Compound; Symmetry; Functional; Result
Ni3Al2B2; Cmmm, No. 65; r²SCAN; "interband part of Im ε(ω) at a photon energy of 3 eV 12; interband part of Im ε(ω) at a photon energy of 5 eV 10"
LaAu2GaAl4; P4/nmm; r²SCAN; "interband part of Im ε(ω) at a photon energy of 3 eV 19; interband part of Im ε(ω) at a photon energy of 5 eV 7.8"
Sr2PdZnGa2; Ibam, No. 72; r²SCAN; "interband part of Im ε(ω) at a photon energy of 3 eV 6.2; interband part of Im ε(ω) at a photon energy of 5 eV 4.5"
SrRh2Sb2; I4/mmm, No. 139; r²SCAN; "interband part of Im ε(ω) at a photon energy of 0.5 eV 45; interband part of Im ε(ω) at a photon energy of 0.75 eV 29; interband part of Im ε(ω) at a photon energy of 1 eV 16; interband part of Im ε(ω) at a photon energy of 1.25 eV 14; interband part of Im ε(ω) at a photon energy of 1.5 eV 14; interband part of Im ε(ω) at a photon energy of 2 eV 14"
Ca4Bi2N; I4/mmm, No. 139; r2SCAN+rVV10; "interband part of Im ε(ω) at a photon energy of 3 eV 3.5; interband part of Im ε(ω) at a photon energy of 5 eV 8.6"
Ag6Zn2Ga3; R-3m, No. 166; r²SCAN; "interband part of Im ε(ω) at a photon energy of 3 eV 4.5; interband part of Im ε(ω) at a photon energy of 5 eV 3.5"
Zr3Ru2Zn; P4/mmm; r²SCAN; "interband part of Im ε(ω) at a photon energy of 0.5 eV 52; interband part of Im ε(ω) at a photon energy of 0.75 eV 43; interband part of Im ε(ω) at a photon energy of 1 eV 37; interband part of Im ε(ω) at a photon energy of 1.25 eV 34; interband part of Im ε(ω) at a photon energy of 1.5 eV 38; interband part of Im ε(ω) at a photon energy of 2 eV 25"
MgTaFe4; F-43m; r²SCAN; "interband part of Im ε(ω) at a photon energy of 0.5 eV 73; interband part of Im ε(ω) at a photon energy of 0.75 eV 60; interband part of Im ε(ω) at a photon energy of 1 eV 40; interband part of Im ε(ω) at a photon energy of 1.25 eV 37; interband part of Im ε(ω) at a photon energy of 1.5 eV 37; interband part of Im ε(ω) at a photon energy of 2 eV 25"
Hf2Ni3Al; P6_3/mmc, No. 194; r²SCAN; "interband part of Im ε(ω) at a photon energy of 3 eV 14; interband part of Im ε(ω) at a photon energy of 5 eV 7.9"
simple cubic As; -; r²SCAN; "interband part of Im ε(ω) at a photon energy of 0.5 eV 13; interband part of Im ε(ω) at a photon energy of 0.75 eV 55; interband part of Im ε(ω) at a photon energy of 1 eV 15; interband part of Im ε(ω) at a photon energy of 1.25 eV 63; interband part of Im ε(ω) at a photon energy of 1.5 eV 48; interband part of Im ε(ω) at a photon energy of 2 eV 12"
Au3Sb; Pmmn; r²SCAN; "interband part of Im ε(ω) at a photon energy of 3 eV 11; interband part of Im ε(ω) at a photon energy of 5 eV 5.1"
Rh2SnP; Pmmn; r²SCAN; "interband part of Im ε(ω) at a photon energy of 3 eV 11; interband part of Im ε(ω) at a photon energy of 5 eV 13"